Calculated properties

crystal; space group; case; theory; remark; result
N vacancy near the interface of Si3N4 on the polar faces of Al0.25Ga0.75N; -; 2.3 Å from the N-face Al0.25Ga0.75N (000-1) interface (interface 2) into the amorphous Si3N4, bonded to 3 Si; hybrid DFT (HSE06); "one site in one model; one charge is only metastable; the defect moves or rebonds away from this site; not converged with the cell's size; this method missed its lab check; includes rebonding"; mass-weighted displacement ΔQ between the charge states (-1/-3) 10.9 amu^½ Å
(001)-oriented TiO2/GeO2 superlattice in the rutile structure; -; 3 cation layers alternating with 3, unstressed Amm2 phase, parent rutile axes with a ≤ b; DFT (LDA); "not checked against measurements; the cell is polar, so this may be a frozen ferroelectric's response; undoped rutile TiO2 comes out much too soft"; ionic polarization from formal charges 11.3 μC/cm²
gaseous Fe(acac)⁻; -; quintet, anion of: (acetylacetonato)iron; ωB97M-V//ωB97X-D3(BJ); -; electronic energy of the septet relative to the quintet 0.43 eV
aqueous-phase In–As bond scission in the InAs cluster model In(OH)2(H2O)-AsH2 by CH3COOH; -; plus 3 explicit H2O, etchant conc. 1 M, route beginning with attachment of the incoming group to the metal; ωB97M-V/SMD//B3LYP-D4; "this method missed its lab check; includes the metal's uptake of water; the metal may hold too few waters"; "Gibbs energy of the reactant complex relative to the separated reactants (25 °C) -16.9 kJ/mol; Gibbs energy of the first transition state relative to the separated reactants (In-O forms, 25 °C) -3.6 kJ/mol; Gibbs energy of the first intermediate relative to the separated reactants (with the bond whole and a new group other than water on the metal, 25 °C) -33.7 kJ/mol; Gibbs energy of the second transition state relative to the separated reactants (In-O forms and H transfer, 25 °C) 62.2 kJ/mol; Gibbs energy of the second intermediate relative to the separated reactants (with the bond whole and a new group other than water on the metal, 25 °C) 2.2 kJ/mol; Gibbs energy of the third transition state relative to the separated reactants (In-O breaks, 25 °C) 36.3 kJ/mol"
gas-phase reaction InI3 → InI2 + I; -; -; a collision-limit estimate on ωB97M-V//PBE0-D3(BJ); not checked against measurements; "log10 of an upper bound on the high-pressure rate constant in s⁻¹ (200 °C) -9.1; log10 of an upper bound on the high-pressure rate constant in s⁻¹ (300 °C) -4.4; log10 of an upper bound on the high-pressure rate constant in s⁻¹ (400 °C) -1.2"
gaseous BF3(OH2); -; name: aquatrifluoroboron; r2SCAN-D4//ωB97X-D3(BJ); not checked against measurements; "vertical ionization energy 13.06 eV; adiabatic ionization energy (the cation is in loosely held pieces) 11.97 eV; adiabatic electron affinity (the anion is in loosely held pieces) 0.14 eV"
As2CsRh2; #139; after r2SCAN structural relaxation; r2SCAN + SOC + Boltzmann transport with a constant mean free path; "the same calculation in r2SCAN missed its lab check; so anisotropic that a polycrystal's value can lie far from the mean"; "apparent carrier density from the size of the mean Hall coefficient at 295 K 0.772 ×10²² cm⁻³; Hall mobility at 295 K per nm of mean free path 2.94 cm²/(V s)"
interstitial Ti inside the layer in free-standing monolayer InSe; -; -; hybrid DFT (HSE06); such values missed their lab check; "transition level above valence band (+2/+1) 0.35 eV; transition level below conduction band (+2/+1) 1.92 eV; transition level relative to the vacuum level (+2/+1) -6.08 eV"
gas-phase ion-pair formation e⁻ + Cu(nacnac)(CO) → Cu(CO)⁻ (as loosely held pieces) + nacnac⁺ (rearranged) + e⁻; -; nacnac: N,N'-dimethyl-2,4-pentanediiminato; B2GP-PLYP-D3(BJ)//ωB97X-D3(BJ); "not checked against measurements; a ground state's spin is unsure"; thermochemical threshold energy at 0 K 8.53 eV
Co; P63/mmc; free-standing 0.74 nm thick (11-20) film, 6 atomic layers; r2SCAN on rescaled PBEsol geometries; -; density of states at the Fermi level 0.811 states/(eV atom)
the reaction Si(CH3)2(OC(CF3)(CHC(CF3)(O)))* → hfac* + Si(CH3)2* on Ru(0001); -; hfac: hexafluoroacetylacetonate; optB88-vdW//rev-vdW-DF2; the same calculation in rev-vdW-DF2 missed its lab check; activation barrier from the adsorbed reactant 0.44 eV
gaseous ZrClBr3; -; name: tribromochlorozirconium; ωB97X-D3(BJ); -; "zero-point energy 0.109 eV; lowest harmonic wavenumber 65 cm-1; highest harmonic wavenumber 434 cm-1"
L12 Ni3Sn; -; after r2SCAN structural relaxation; r2SCAN + SOC; -; "ballistic conductance per area (across the (001) plane) 0.234 ×10¹⁵ S/m²; ballistic conductance per area (across the (110) plane) 0.257 ×10¹⁵ S/m²; ballistic conductance per area (across the (111) plane) 0.255 ×10¹⁵ S/m²"
the bcc Mo(110) / 7.1 O atoms per nm² / bcc W(110) junction; -; listed from the bottom up, strained by up to 0.3%, close-packed rows parallel; DFT (r2SCAN); "this method missed its lab check; an idealized interface; the parted faces rebuild"; work of separation (at the weakest cut) 3.19 J/m²
gas-phase reaction GeMe3Et → GeHMe3 + C2H4; -; -; ωB97M-V//PBE0-D3(BJ); not checked against measurements; "activation enthalpy at 298 K (one step) 395.4 kJ/mol; Gibbs energy of activation at 298 K and 1 bar (one step) 397 kJ/mol; Gibbs energy of activation at 500 K and 1 bar (one step) 399 kJ/mol; Gibbs energy of activation at 700 K and 1 bar (one step) 399 kJ/mol"
iridium (Ir); #225; I–vacancy complex, exposed to I2 gas at 1 bar, equilibrium vacancy population, compound formation suppressed; DFT (r2SCAN); not checked against measurements; "log10 of the solubility in I atoms per host atom (100 °C) -70.2; log10 of the solubility in I atoms per host atom (400 °C) -40.8; log10 of the solubility in I atoms per host atom (800 °C) -27.2"
diamond cubic Si; Fd-3m; interstitial Al, charge +1, no free-carrier scattering, 1e20 defects/cm³; PBEsol (partly with r2SCAN force constants) + T-matrix and Boltzmann transport; "the same calculation in r2SCAN missed its lab check on dopants that give free carriers; from a small supercell, whose images affect the defect strongly"; lattice thermal conductivity at 300 K (with only the defect's force-constant change, as if it had no mass) 102 W/(m K)
tetragonal (P42/nmc) phase of Hf0.5Zr0.5O2 doped with Sc on 6.25% of cation sites, with 1.56% of the O sites vacant for charge compensation; -; in-plane lattice fixed to the polar phase's (001) plane at -2% biaxial strain, most stable orientation of this phase, one Hf15Zr15Sc2O63 special quasirandom structure; DFT (LDA); not checked against measurements; "shortest edge of the pseudocubic cell 4.896 Å; middle edge of the pseudocubic cell 5.048 Å; longest edge of the pseudocubic cell 5.083 Å"
gas-phase dissociative electron attachment e⁻ + tBuI → CH3CICH3⁻ + CH3; -; parent molecule: tert-butyl iodide; PBE0-D3(BJ)//ωB97X-D3(BJ); not checked against measurements; thermochemical threshold energy at 0 K 2.84 eV
one H sitting in an O vacancy of amorphous In-Ga oxide having In:Ga = 1:5; -; q = -1, H–In = 1.89 and 2.01 Å, nearest O at 2.40 Å from H; DFT (r2SCAN); "a learned potential made the glass; this method's wavenumbers just missed their lab check"; "highest harmonic wavenumber of H 1343 cm-1; Bader charge of H -0.48 e"
GaN(0001), with OH on three in four of the top Ga atoms and H2O on the rest; -; etch step *Ga + *OH + HCl(g) → *Ga-Cl + H2O(g) (HCl turning OH into H2O), 1.05 nm² cell; RPBE//r2SCAN+rVV10; "not checked against measurements; a higher saddle may lie on the way; other bonds change too; the polar slab has an unscreened field; the saddle covers only a later part of the step; the saddle may be that of another motion; the surface is metastable, as it has a lower form"; "activation barrier (from the start of the path) 0.25 eV; transition-state energy (relative to the separated reactants) 0.16 eV"
alpha-antimony(III) telluride; -; F interstitial (F(i)), dopant-favourable growth limit, μ_F − μ_F(elemental) = -3.24 eV; r2SCAN+rVV10 with HSE06 band edges + a hydrogenic model with r2SCAN's band mass; "an unsure finite-size correction; a lower state may be missing; not checked against measurements"; formation energy with Fermi level at valence band top (charge 0) 0.94 eV
an α-In2Se3-type monolayer of In2S3; -; in a form with sixfold metals and the middle anion centred (AbCaB), on the polar form's lattice; DFT (LDA); not checked against measurements; energy relative to the polar form -12.18 meV per 5-atom cell
tetragonal (P42/nmc) phase of HfO2 doped with Be on 6.25% of cation sites, with 3.12% of the O sites vacant for charge compensation; -; relaxed lattice parameters and positions (zero stress), one Hf30Be2O62 SQS, no configurational averaging; HSE06 on r2SCAN+rVV10 geometries; "the same calculation in r2SCAN+rVV10 missed its lab check; the tetragonal cell is distorted, and is tetragonal only on average"; energy relative to the polar Pca21 phase -15.6 meV per formula unit